Computed values

Compound & Space group & Case & Method & Remark & Result \\
\hline
MoWNbS6 & P3m1, No. 156 & neutral S antisite on the W site, 36-site supercell & SOGGA & - & average DOS within approximately ±0.4 eV of the Fermi level 0.362 states/eV per atom \\
SnPt5P & P4/mmm, No. 123 & neutral Pt monovacancy (11-fold site), 28-site supercell & r2SCAN+SOC & - & average DOS within approximately ±0.4 eV of the Fermi level 0.355 states/eV per atom \\
Al5Ga2Ag & C2/m, No. 12 & neutral Ag antisite on the Al site (site 4 of 4), 32-site supercell & r²SCAN & - & average DOS within approximately ±0.4 eV of the Fermi level 0.329 states/eV per atom \\
V3TiC2P2 & P3m1, No. 156 & neutral N at an interstitial site, 32-site supercell & r²SCAN & - & average DOS within approximately ±0.4 eV of the Fermi level 0.423 states/eV per atom \\
Pd6NbCa & P4/mmm, No. 123 & neutral Ca monovacancy, 32-site supercell & GGA-PBEsol & doubtful & average DOS within approximately ±0.4 eV of the Fermi level 0.630 states/eV per atom \\
Al8Zr3Y & P3m1, No. 156 & substitutional Ti on the Zr site (next to 12 Al, 3 Y and 1 Zr), 11.1% Ti-doped & HSE & - & average DOS within approximately ±0.4 eV of the Fermi level 0.322 states/eV per atom \\
TaWSSe3 & P-3m1 & I substituting for Se (site 2 of 3), 1 in 18 & r2SCAN+D3(BJ) & - & average DOS within approximately ±0.4 eV of the Fermi level 0.313 states/eV per atom \\
W4NbS10 & Cm, No. 8 & neutral S monovacancy (site 3 of 10), 30-site supercell & r2SCAN+D3(BJ) & - & average DOS within approximately ±0.4 eV of the Fermi level 0.248 states/eV per atom \\
A-site-ordered spinel Cr4GaCuS8 & - & neutral Cr monovacancy, 28-site supercell & GGA-PBEsol & not the ground state & average DOS within approximately ±0.4 eV of the Fermi level 0.332 states/eV per atom; DOS spin polarization near EF 80.60 %; M_tot per cell 17.94 Bohr magnetons; largest single-site spin moment (m_max) 2.669 Bohr magnetons \\
Pd7ZrAs2 & I4/mmm, No. 139 & substitutional Ta on the Zr site, substitution level 1/5 & GGA-PBEsol & - & average DOS within approximately ±0.4 eV of the Fermi level 0.438 states/eV per atom \\
Ga2Zn2CaBa & P-3m1, No. 164 & substitutional Al on the Ga site, substitution level 1/8 & BEEF-vdW & - & average DOS within approximately ±0.4 eV of the Fermi level 0.534 states/eV per atom \\
Ir2MnTa & P4/mmm, No. 123 & substitutional Pt on the Ir site, substitution level 1/16 & GGA-PBEsol & doubtful: it relaxed to a cell whose proportions differ from the given one's by over 8% & average DOS within approximately ±0.4 eV of the Fermi level 0.727 states/eV per atom; DOS spin polarization near EF -28.22 %; M_tot per cell 13.95 Bohr magnetons; largest single-site spin moment (m_max) 2.147 Bohr magnetons \\
Nb2Ag2Se5S & Amm2, No. 38 & - & GGA-PBEsol & - & average DOS within approximately ±0.4 eV of the Fermi level 0.205 states/eV per atom; excess enthalpy over a mechanical mixture of Cmcm AgNbSe3 and Cmcm AgNbS3 -2.995 meV/atom \\
epsilon-Fe2N-type W2C & - & substitutional Pb on the W site, substitution level 1/18 & r2SCAN+SOC & - & average DOS within approximately ±0.4 eV of the Fermi level 0.475 states/eV per atom \\
Sn3Rh4Sr2Sb & P-4m2, No. 115 & neutral Sn monovacancy (4-fold site), 30-site supercell & r²SCAN & - & average DOS within approximately ±0.4 eV of the Fermi level 0.559 states/eV per atom \\
HfTaSe2Te2 & P-1 & neutral Se-on-Te antisite (next to 1 Hf and 2 Ta), 24-atom cell & HSE06+D3(BJ) & - & average DOS within approximately ±0.4 eV of the Fermi level 0.359 states/eV per atom \\
HgAl11Nb12Hf6 & Amm2, No. 38 & - & r²SCAN & - & average DOS within approximately ±0.4 eV of the Fermi level 0.666 states/eV per atom \\
MoNbBa2O6 & Fm-3m, No. 225 & - & GGA-PBEsol & - & average DOS within approximately ±0.4 eV of the Fermi level 0.346 states/eV per atom; DOS spin polarization near EF 19.46 %; largest single-site spin moment (m_max) 0.666 Bohr magnetons \\
Ag2Pd9Pt & P4/mmm, No. 123 & substitutional Cd on the Ag site, substitution level 1/4 & HSE12 & - & average DOS within approximately ±0.4 eV of the Fermi level 0.733 states/eV per atom \\
GaY3Si3 & Imm2, No. 44 & neutral Si monovacancy (9-fold site), 35-site supercell & GGA-PBEsol & - & average DOS within approximately ±0.4 eV of the Fermi level 0.542 states/eV per atom \\
SnCu4Au & F-43m, No. 216 & - & r2SCAN+D3(BJ) & - & average DOS within approximately ±0.4 eV of the Fermi level 0.352 states/eV per atom \\
NbTa2Te4 & Pm, No. 6 & - & GGA-PBEsol & - & average DOS within approximately ±0.4 eV of the Fermi level 0.402 states/eV per atom; excess enthalpy over a mechanical mixture of P63/m Nb3Te4 and P63/m Ta3Te4 -1.765 meV/atom \\
ScFe6Sn6 & P6/mmm & - & SCAN+rVV10 & - & average DOS within approximately ±0.4 eV of the Fermi level 0.472 states/eV per atom; DOS spin polarization near EF -20.33 %; largest single-site spin moment (m_max) 2.524 Bohr magnetons \\
Al6CuRu & P2/m, No. 10 & neutral Cu monovacancy, 32-site supercell & r²SCAN & - & average DOS within approximately ±0.4 eV of the Fermi level 0.405 states/eV per atom \\